formula  case  functional  remark  result
a-SiC:H (42 at.% H, Si40C44H60)  reaction Si-C + HCl → Si-Cl + H-C of one molecule with one Si-C bond, lowest value found among bonds of this type  PBE0-D3(BJ) on r²SCAN+rVV10 geometries  the same calculation in r2SCAN+rVV10 missed its lab check on reaction energies; the glass is a bond-switching model  E(product) − E(empty glass) − E(free molecule) -1.68 eV
bare (110) facet of GaP  etch step *GaBr + HBr(g) → *GaBr-Br + H (on 1 P), where Br is shared with Ga (HBr splitting its H-Br bond; once the site has reacted with 1 HBr), 1.25 nm² slab cell  HSE06-D3(BJ)//r²SCAN+rVV10  not checked against measurements; the product is barely a minimum  reaction energy from the separated reactants to the product -0.74 eV
the reaction SiBrCl* → SiBr* + Cl* on Sc/Si-terminated ScSi(010) (axes c < a < b)  -  r²SCAN+rVV10//rev-vdW-DF2  not checked against measurements; an adsorbate has partly split  energy of reaction with all species adsorbed separately -1.45 eV
amorphous HfSiO4 network  reaction Hf-O + CH3OH → Hf-OCH3 + H-O of one molecule with one Hf-O bond, lowest value found among bonds of this type  rev-vdW-DF2 on r²SCAN+rVV10 geometries  the same calculation in r2SCAN+rVV10 missed its lab check on reaction energies; a learned potential made the glass; the search is unsure in glasses with a metal; the attacked bond doesn't fully break  E(product) − E(empty glass) − E(free molecule) -1.20 eV
(111) surface of germanium with every outermost atom terminated by a single hydrogen atom  etch step (*Ge)SiF3 → *GeF + SiF2(g) (SiF2 leaving), A_cell = 1.25 nm²  r²SCAN+rVV10  this method missed its lab check on desorption  reaction energy ΔE with the products at infinite separation 3.11 eV; E_des of the gaseous product 0.38 eV
bare Co(0001)  reaction Co(C5H5)(CO)* → Co(C5H5)* + CO* (further dissociation; following CoCp(CO)2 → Co(C5H5)(CO)* + CO*; the grafted Co is bonded to four Co of the surface), 0.84 nm² cell  rev-vdW-DF2//r²SCAN+rVV10  not checked against measurements  ΔE_rxn 0.23 eV; E_rxn to the product, at the best site located 0.20 eV
the reaction CH3OH* → CH3* + OH* on Ru(0001) precovered with 1.3 (Cp) per nm²  1.59 nm² cell  rev-vdW-DF2  not checked against measurements  energy of reaction with all species adsorbed separately -0.94 eV
surface reaction SiF3N(CH3)2_ads → SiF2N(CH3)2_ads + F_ads on CoSi2(110), Co/Si termination  -  RPBE//rev-vdW-DF2  not checked against measurements  energy of reaction with all species adsorbed separately -0.32 eV
reaction Hf(MeCp)N* → HfN* + (MeCp)* on Hf/N-terminated HfN(100)  -  RPBE//rev-vdW-DF2  this method puts whole depositions too far uphill  energy of reaction with all species adsorbed separately 0.79 eV
reaction Ir(acac)(CO)2* → Ir(CH3C(O)CHC(CH2)O)(CO)2* + H* on Ir(100)  acac: acetylacetonate  optB88-vdW//rev-vdW-DF2  this method puts whole depositions too far uphill  energy of reaction with all species adsorbed separately -0.74 eV
β-Si3N4(0001) with 6.0 NH2 and 6.0 NH per nm²  etch step (*N)2(*NH)Si(SH) + HF(g) → (*N)2SiF(SH) + *NH2 (HF breaking the Si-N back bond (to *NH)), 1.50 nm² cell  RPBE//r²SCAN+rVV10  not checked against measurements; the path runs on past a lower adduct  reaction energy from separated reactants to product 1.80 eV
the reaction Al(CH3CH(CH2)CH3)2(EtCp)* → Al(CH3CH(CH2)CH3)2* + (EtCp)* on Al-terminated NiAl(100)  -  RPBE//rev-vdW-DF2  this method puts whole depositions too far uphill; a bond is so stretched that an adsorbate may be little more than its pieces; an adsorbate's ring lies on the surface, and has nearly left its metal  energy of reaction with all species adsorbed separately -1.29 eV
reaction Mo(NH2)Cp2* + H* → Mo(NH2)(Cp)* + CpH* on Mo/N-terminated β-Mo2N(001)  -  RPBE//rev-vdW-DF2  this method puts whole depositions too far uphill; an adsorbate's ring lies on the surface, and has nearly left its metal  energy of reaction with all species adsorbed separately -0.96 eV
loss of one Cl atom from adsorbed SiHCl3 to the Rh(100) surface, leaving SiHCl2* and Cl*  -  rev-vdW-DF2  not checked against measurements  energy of reaction with all species adsorbed separately -2.07 eV
surface reaction SiHCl3_ad → SiHCl2_ad + Cl_ad on Si-terminated MoSi2(112) (tetragonal phase) in the presence of 5.6 coadsorbed I per nm²  slab cell with a surface area of 1.24 nm²  r²SCAN+rVV10//rev-vdW-DF2  not checked against measurements; the surface itself rearranges; the layer rearranges into a higher form than its reference, and a lower one may exist; the search may have missed a lower arrangement of the layer  energy of reaction with all species adsorbed separately 0.56 eV
α-AlF3(01-12), 5c site  ligand transfer F* + HBr → Br* + HF, which hands Br to a top Al atom (originally bonded to 5 F), 1.92 nm² slab cell  r²SCAN+rVV10  not checked against measurements; the ligand ends on another atom  ΔE (separated reactants → separated products) 0.38 eV